Simulation summary

[DFT (r2SCAN)] Ga7P2AsSb4 [R3m]: lattice constant a = 4.158 Å, lattice constant c = 71.38 Å, density = 5.182 g/cm³, mean distance to the nearest neighbour = 2.486 Å
[MS-PBEl] LaPtSb [I41md]: density of states within about 0.2 eV of the Fermi level = 0.517 states/eV per atom
[DFT (PBEsol)] ordered Hf0.5Ti0.5O2 [I41md], [001] axis strained uniaxially by +2.4% (remark: without LO-TO splitting): top optical phonon = 795 cm-1
[r2SCAN+SOC] Mg2Si2P3Bi [C2]: energy of formation = -0.31 eV/atom
[hybrid DFT (HSE06)] Mg2NiPd [Fm-3m] (remark: doubtful: a missing or small moment may come from starting with too little spin, or none): elastic constant C11 = 80.72 GPa, elastic constant C12 = 101.3 GPa, elastic constant C44 = 61.90 GPa
[DFT-LDA] Hg3ZnSTe3 [R3m]: lowest optical phonon at the zone centre (negative if imaginary) = 16.76 cm⁻¹
[DFT (r2SCAN)] Zr3GaC [Pm-3m]: density = 6.484 g/cm³, mean distance to the nearest neighbour = 2.435 Å, lattice constant a = 4.498 Å, mean distance from the Ga site to its 12 nearest neighbours = 3.181 Å
[DFT (r2SCAN)] KAg2SbCl6 [R-3]: density = 3.223 g/cm³, mean distance to the nearest neighbour = 2.730 Å, lattice constant a = 6.887 Å, lattice constant c = 22.18 Å, mean distance from the Sb site to its 6 nearest neighbours = 2.673 Å
[HISS] HfAl2 [P6/mmm]: calculated band gap = 0.00 eV
[PET-OMat-S (machine-learned potential)] ordered Mg0.4Zn0.6S0.2Se0.8 [R3m], +0.8% (10-10) biaxial strain: energy relative to the unstrained cell = 0.900 meV/atom, mean in-plane stress, positive in tension = 0.739 GPa
[DFT (r2SCAN)] CoTe5 [P2/m], P = 2 GPa (remark: without LO-TO splitting): top optical phonon = 219 cm-1
[DFT (PBEsol)] ZnMoN2 [P63/mmc], +0.5% biaxial strain in the (0001) plane: energy relative to the unstrained cell = 0.724 meV/atom, mean in-plane stress, positive in tension = 3.218 GPa
[DFT (r2SCAN)] ordered Hf0.5Zr0.5SiO4 [I-4], +1.2% (001) biaxial strain: lattice constant a = 4.786 Å, lattice constant c = 10.39 Å, density = 6.337 g/cm³, mean distance to the nearest neighbour = 1.742 Å, shortest distance from Zr to its first shell of neighbours = 2.172 Å, longest distance from Zr to its first shell of neighbours = 2.261 Å
[DFT (r2SCAN)] Ti2Se [P63/mmc], (0001) biaxial strain, ε∥ = -3.6%, ε⊥ = 0 (remark: without LO-TO splitting): top optical phonon = 360 cm-1
[optB88-vdW] GaAl2BAs4 [P3m1]: lowest optical phonon at the zone centre (negative if imaginary) = 58.98 cm⁻¹
[hybrid DFT (HSE06)] YZrCu2Ga2 [P-6m2]: calculated band gap = 0.00 eV